- a-In–Ga–Zn–O with cation ratio In:Ga:Zn = 5:1:3, O atom (bonded to 2 In and 1 Zn; 2.51 Å from the defect) at interstitial H (charge -1; as H on metal; nearest metals In at 1.8 Å, In at 1.9 Å, Zn at 2.7 Å, Zn at 3.4 Å and In at 3.4 Å): HSE06 on r²SCAN geometries (remark: such values missed their lab check; a learned potential made the glass; usually not the lowest form at this charge; includes a lasting rearrangement of the glass) quadrupole coupling C_Q of ¹⁷O 5.34 MHz
- a-In–Ga–Zn–O with cation ratio In:Ga:Zn = 1:2:1, O atom (bonded to 3 Ga and 1 Zn at 1.91 to 2.08 Å), defect-free, melt-quenched sample 5: HSE06 on r²SCAN geometries (remark: such values missed their lab check; a learned potential made the glass) quadrupole coupling C_Q of ¹⁷O -2.18 MHz
- a-In–Ga–Zn–O with cation ratio In:Ga:Zn = 1:4:1, O atom (bonded to 1 In and 2 Ga at 1.86 to 2.13 Å), defect-free, melt-quenched sample 5: r²SCAN (remark: such values missed their lab check; a learned potential made the glass) quadrupole coupling C_Q of ¹⁷O 5.28 MHz, field-gradient asymmetry η 0.63
- amorphous Ga-Zn-O with Ga:Zn = 2:1, O atom (bonded to 2 Ga and 1 Zn at 1.84 to 1.93 Å), defect-free, melt-quenched sample 4: r²SCAN (remark: such values missed their lab check; a learned potential made the glass) quadrupole coupling C_Q of ¹⁷O 5.55 MHz, field-gradient asymmetry η 0.07